1. orthorhombic intermetallic La2NiZn (space group Amm2, No. 38), pressure: 4.5 GPa: rVV10 average DOS within approximately ±0.2 eV of the Fermi level 1.019 states/eV per atom, avg. Fermi velocity v_F 2.647 10⁵ m/s
2. orthorhombic Cs3Au2Cl (cesium gold chloride) (space group Immm, No. 71): GGA-PBEsol bulk modulus B_0 11 GPa
3. tetragonal ZrTi3N4 (zirconium titanium nitride) (space group I4/mmm, No. 139): DFT-LDA calculated energy band gap 0.00 eV
4. rhombohedral CdZn4Se2Te3 (space group R3m, No. 160): rev-vdW-DF2 (remark: doubtful: it includes the strain energy of another functional's geometry) formation energy -0.49 eV/atom
5. triclinic KAuSe2O8 (space group P-1, No. 2): r2SCAN+D3(BJ)-ATM (remark: doubtful) electron effective mass 5.37 m₀
6. Fe2PtPd (space group P4/mmm): EAM (force field) second-order elastic constant C44 91.03 GPa, Hill-averaged Poisson ratio 0.370, isotropic aggregate V_P 4.504 km s⁻¹, aggregate shear-wave velocity V_S 2.049 km s⁻¹, elastic-constant Debye temperature T_D 292.5 K
7. tetragonal intermetallic ZrPd2Au (space group I4/mmm, No. 139): PET-OMat-S (machine-learned potential) minimum optical phonon frequency ω_min at the Γ point (imaginary modes negative) 114.2 cm⁻¹
8. rhombohedral intermetallic VFe4AlSn2 (space group R-3m, No. 166): r²SCAN minimum optical phonon frequency ω_min at the Γ point (imaginary modes negative) 130.9 cm⁻¹
9. monoclinic Li2YAlSeS3 (space group Pm, No. 6): AM05 formation energy -1.40 eV/atom
10. rhombohedral Hf2TiS3Se3 (space group R3, No. 146): r2SCAN+rVV10 minimum optical phonon frequency ω_min at the Γ point (imaginary modes negative) 59.37 cm⁻¹
11. rhombohedral ThCdNAs (space group R-3m, No. 166), ε_[11-20] = -0.75%, uniaxial: r²SCAN (remark: without LO-TO splitting) ω_max(Γ) 535 cm⁻¹
12. rhombohedral Bi2S2Se (space group R-3m, No. 166), under uniaxial strain of +1.6% in the [1-100] direction, other dimensions fixed: HSE06+D3(BJ) (remark: without LO-TO splitting) ω_max(Γ) 268 cm⁻¹